Simulation summary

Crystal  Case  Method  Remark  Fermi contact coupling A<sub>iso</sub> of ¹⁷O [MHz]  Smallest-magnitude principal value of the ¹⁷O hyperfine tensor [MHz]  ¹⁷O HFC tensor principal value of intermediate magnitude [MHz]  Principal ¹⁷O hyperfine coupling constant of largest magnitude [MHz]
non-crystalline In–Ga–Zn oxide with [In]:[Ga]:[Zn] = 3:1:1  O atom (neighbours Zn at 1.94 Å (which has 4 O), In at 2.13 Å (4 O), In at 2.13 Å (5 O); 3.48 Å from the defect) at an O vacancy holding one H (charge 0; as H on metal; the missing O was bonded to 2 In and 1 Zn; nearest metals In at 1.9 Å, Zn at 2.0 Å, In at 2.5 Å, Ga at 3.3 Å and In at 3.5 Å)  DFT (r2SCAN)  not checked against measurements; a learned potential made the glass; it may ionize in a larger cell; this form is never the stable one in HSE06  -26.3  -19.2  -19.3  -40.3
low-density non-crystalline InGaZnO<sub>4</sub> (mass density 5.24 g/cm³)  O atom (neighbours Ga at 1.98 Å (which has 5 O), Ga at 2.05 Å (4 O), In at 2.08 Å (3 O); 2.33 Å from the defect) at an O vacancy with one H 2.5 Å away (charge 0; as H on metal; the missing O was bonded to 1 In, 1 Ga and 1 Zn; the metals nearest to the vacant site are In at 2.0 Å, Zn at 2.2 Å, In at 2.6 Å, Ga at 3.1 Å and Zn at 3.1 Å)  DFT (r2SCAN)  not checked against measurements; a learned potential made the glass; this form is never the stable one in HSE06  -19.1  -7.2  -7.9  -42.2
amorphous In-Ga-Zn oxide (In:Ga:Zn = 1:3:6)  O atom (neighbours Ga at 1.89 Å (which has 5 O), Zn at 1.95 Å (4 O), Zn at 2.12 Å (4 O), Ga at 2.17 Å (4 O); 2.84 Å from the defect) at an O vacancy with one H 2.4 Å away (charge 0; as H on metal; the missing O was bonded to 1 Ga and 2 Zn; the metals nearest to the vacant site are Zn at 1.6 Å, Ga at 1.8 Å, Ga at 2.7 Å, Zn at 2.9 Å and Zn at 3.4 Å)  DFT (r2SCAN)  not checked against measurements; a learned potential made the glass; this form is never the stable one in HSE06  -60.0  -46.8  -47.4  -85.9
gallium zinc oxide (amorphous, 2 Ga per 1 Zn)  O atom (neighbours Ga at 1.93 Å (which has 4 O), Ga at 1.97 Å (5 O), Ga at 1.99 Å (3 O), Zn at 2.07 Å (4 O); 3.2 Å from the defect) at an O vacancy holding one H (charge 0; as H on metal; the missing O was bonded to 3 Ga; nearest metals Ga at 1.7 Å, Ga at 2.0 Å, Ga at 2.0 Å, Zn at 3.5 Å and Ga at 3.5 Å)  LAK on r2SCAN geometries  not checked against measurements; a learned potential made the glass; this form is never the stable one in HSE06  -58.1  -51.2  -51.3  -71.9
indium zinc oxide (amorphous, 1 In per 1 Zn)  O atom (neighbours Zn at 1.95 Å (which has 2 O), Zn at 1.98 Å (4 O), In at 2.10 Å (4 O), In at 2.39 Å (6 O); 3.16 Å from the defect) at an O vacancy holding one H (charge 0; as H on metal; the missing O was bonded to 1 In and 2 Zn; nearest metals Zn at 1.8 Å, Zn at 1.9 Å, In at 2.7 Å, Zn at 3.2 Å and Zn at 3.7 Å)  LAK on r2SCAN geometries  not checked against measurements; a learned potential made the glass; this form is never the stable one in HSE06  -44.7  -34.7  -35.3  -64.0
amorphous Ga-Zn oxide (Ga:Zn = 1:5)  O atom (neighbours Ga at 1.91 Å (which has 3 O), Zn at 2.01 Å (4 O), Zn at 2.09 Å (4 O), Zn at 2.11 Å (4 O); 3.04 Å from the defect) at an O vacancy holding one H (charge 0; as H on metal; the missing O was bonded to 1 Ga and 2 Zn; nearest metals Ga at 1.6 Å, Zn at 1.9 Å, Zn at 1.9 Å, Zn at 2.9 Å and Ga at 3.2 Å)  LAK on r2SCAN geometries  not checked against measurements; a learned potential made the glass; it may ionize in a larger cell; this form is never the stable one in HSE06  -54.7  -43.6  -44.0  -76.5
Ga<sub>2</sub>O<sub>3</sub> in the amorphous state  O atom (neighbours Ga at 1.87 Å (which has 4 O), Ga at 1.88 Å (4 O), Ga at 1.89 Å (3 O); 3.6 Å from the defect) at an O vacancy holding one H (charge 0; as H on metal; the missing O was bonded to 3 Ga; nearest metals Ga at 1.9 Å, Ga at 2.1 Å, Ga at 2.3 Å, Ga at 3.1 Å and Ga at 3.1 Å)  DFT (r2SCAN)  not checked against measurements; a learned potential made the glass; this form is never the stable one in HSE06  -100  -91.0  -92.0  -118
gallium zinc oxide (amorphous, 5 Ga per 1 Zn)  O atom (neighbours Ga at 1.89 Å (which has 5 O), Ga at 1.91 Å (3 O), Ga at 2.03 Å (5 O), Zn at 2.38 Å (5 O); 2.5 Å from the defect) at an O vacancy with two H 2.3 and 2.4 Å away (charge +1; as H2; the missing O was bonded to 3 Ga; the metals nearest to the vacant site are Ga at 1.7 Å, Ga at 2.6 Å, Ga at 2.8 Å, Ga at 2.9 Å and Ga at 3.4 Å)  DFT (r2SCAN)  not checked against measurements; a learned potential made the glass; this form is never the stable one in HSE06  -66.1  -55.7  -56.3  -86.3
indium gallium oxide (amorphous, 1 In per 2 Ga)  O atom (neighbours Ga at 1.91 Å (which has 4 O), Ga at 1.96 Å (5 O), In at 2.15 Å (4 O); 5.92 Å from the defect) at an O vacancy holding one H (charge 0; as H on metal; the missing O was bonded to 3 Ga; nearest metals Ga at 1.6 Å, Ga at 2.2 Å, Ga at 2.6 Å, Ga at 2.8 Å and Ga at 3.1 Å)  LAK on r2SCAN geometries  not checked against measurements; a learned potential made the glass; this form is never the stable one in HSE06  -53.7  -40.4  -40.9  -79.9
non-crystalline In–Ga–Zn oxide with [In]:[Ga]:[Zn] = 1:1:2  O atom (neighbours Zn at 1.90 Å (which has 2 O), Ga at 1.97 Å (5 O), Zn at 2.07 Å (3 O), Zn at 2.16 Å (5 O); 2.45 Å from the defect) at an O vacancy with one H 3.4 Å away (charge 0; as H on metal; the missing O was bonded to 1 Ga and 3 Zn; the metals nearest to the vacant site are Zn at 1.8 Å, Ga at 1.8 Å, Zn at 2.9 Å, Zn at 3.4 Å and Zn at 3.4 Å)  LAK on r2SCAN geometries  not checked against measurements; a learned potential made the glass; this form is never the stable one in HSE06  -39.3  -30.0  -30.0  -58.0
amorphous In-Ga oxide (In:Ga = 2:1)  O atom (neighbours Ga at 1.83 Å (which has 3 O), Ga at 1.95 Å (5 O), In at 2.23 Å (6 O); 2.86 Å from the defect) at an O vacancy (charge +1; the missing O was bonded to 2 In and 1 Ga; nearest metals Ga at 1.8 Å, In at 2.1 Å, In at 2.3 Å, In at 3.2 Å and Ga at 3.3 Å)  HSE06 on r2SCAN geometries  not checked against measurements; a learned potential made the glass; the structure isn't a minimum in HSE06; it may ionize in a larger cell; this form is never the stable one in HSE06  -67.5  -56.3  -57.0  -89.2
non-crystalline In–Ga–Zn oxide with [In]:[Ga]:[Zn] = 2:1:2  O atom (neighbours Zn at 1.98 Å (which has 4 O), In at 2.11 Å (6 O), In at 2.14 Å (3 O); 3.4 Å from the defect) at an O vacancy holding one H (charge 0; as H on metal; the missing O was bonded to 2 In and 1 Ga; nearest metals Ga at 1.6 Å, In at 1.7 Å, Ga at 3.3 Å, In at 3.4 Å and Zn at 3.5 Å)  HSE06 on r2SCAN geometries  not checked against measurements; a learned potential made the glass; it may ionize in a larger cell; this form is never the stable one in HSE06  -40.9  -27.1  -27.6  -68.1